DFT results

## Cu2MnSnTe2Se2 (C2, No. 5)
r²SCAN+rVV10 results
volume per atom: 26 Å³ per atom

## Rb4Cu3Br10 (rubidium copper bromide) (I4/mmm, No. 139)
r²SCAN+U+rVV10 results
volume per atom: 28 Å³ per atom